First-principles data

low-density amorphous InGaZnO4 (4.75 g/cm³), O atom (bonded to 2 In, 1 Ga and 1 Zn; 3.10 Å from the defect) at an O vacancy with one H 4.1 Å away (charge +1; as H on metal; the missing O was bonded to 2 Ga and 1 Zn; the metals nearest to the vacant site are Zn at 2.0 Å, Ga at 2.5 Å, Ga at 3.3 Å, In at 3.6 Å and In at 3.7 Å) | r²SCAN (remark: not checked against measurements; a learned potential made the glass; includes a lasting rearrangement of the glass; without the cell's charged background, about 0.2 eV higher per unit of positive charge; with the core hole its sign may differ) | initial-state O 1s binding-energy shift (relative to its element's mean in the defect-free film) 0.52 eV | initial-state O 1s binding-energy shift (relative to the same atom without the defect) 0.12 eV
amorphous gallium-zinc oxide (1:5 Ga:Zn), O atom (bonded to 4 Zn; 2.95 Å from the defect) at an O vacancy holding two H (charge +2; as one H on metal and a hydroxyl; the missing O was bonded to 4 Zn; nearest metals Zn at 1.9 Å, Zn at 2.0 Å, Zn at 2.4 Å, Zn at 2.7 Å and Zn at 3.5 Å) | r²SCAN (remark: not checked against measurements; a learned potential made the glass; without the cell's charged background, about 0.2 eV higher per unit of positive charge; with the core hole its sign may differ) | initial-state O 1s binding-energy shift (relative to its element's mean in the defect-free film) 0.21 eV | initial-state O 1s binding-energy shift (relative to the same atom without the defect) 0.26 eV
amorphous indium-zinc oxide (2:1 In:Zn), O atom (bonded to 2 In and 2 Zn; 2.70 Å from the defect) at an O vacancy holding two H (charge +2; as one H on metal and a hydroxyl; the missing O was bonded to 4 In; nearest metals In at 1.9 Å, In at 2.0 Å, In at 2.4 Å, In at 2.6 Å and In at 3.3 Å) | r²SCAN (remark: not checked against measurements; a learned potential made the glass; includes a lasting rearrangement of the glass; without the cell's charged background, about 0.2 eV higher per unit of positive charge; with the core hole its sign may differ) | initial-state O 1s binding-energy shift (relative to its element's mean in the defect-free film) -0.20 eV | initial-state O 1s binding-energy shift (relative to the same atom without the defect) 0.63 eV
amorphous indium-zinc oxide (1:2 In:Zn), O atom (bonded to 1 In and 3 Zn; 3.26 Å from the defect) at an O vacancy (charge 0; the missing O was bonded to 2 In and 1 Zn; nearest metals Zn at 1.6 Å, In at 1.7 Å, In at 1.8 Å, In at 3.3 Å and Zn at 3.6 Å) | r²SCAN (remark: not checked against measurements; a learned potential made the glass; with the core hole its sign may differ) | initial-state O 1s binding-energy shift (relative to its element's mean in the defect-free film) 0.24 eV | initial-state O 1s binding-energy shift (relative to the same atom without the defect) 0.08 eV
amorphous In-Ga-Zn oxide (In:Ga:Zn = 1:4:1), O atom (bonded to 3 Ga; to 3 Ga and 1 Zn without the defect; 1.74 Å from the defect) at interstitial H (charge +1; as a hydroxyl; nearest metals Zn at 2.5 Å, Ga at 2.6 Å, In at 2.6 Å, Ga at 2.8 Å and Ga at 2.8 Å) | r²SCAN (remark: not checked against measurements; a learned potential made the glass; includes a lasting rearrangement of the glass; without the cell's charged background, about 0.2 eV higher per unit of positive charge; with the core hole its sign may differ) | initial-state O 1s binding-energy shift (relative to its element's mean in the defect-free film) -0.09 eV | initial-state O 1s binding-energy shift (relative to the same atom without the defect) -0.43 eV
amorphous In-Ga-Zn-O (In:Ga:Zn = 2:3:1), O atom (bonded to 1 In and 2 Ga; 3.24 Å from the defect) at an O vacancy (charge 0; the missing O was bonded to 1 In, 1 Ga and 1 Zn; nearest metals In at 1.8 Å, Ga at 2.0 Å, Zn at 2.2 Å, In at 3.3 Å and In at 3.5 Å) | r²SCAN (remark: not checked against measurements; a learned potential made the glass; includes a lasting rearrangement of the glass; with the core hole its sign may differ) | initial-state O 1s binding-energy shift (relative to its element's mean in the defect-free film) 0.17 eV | initial-state O 1s binding-energy shift (relative to the same atom without the defect) 0.00 eV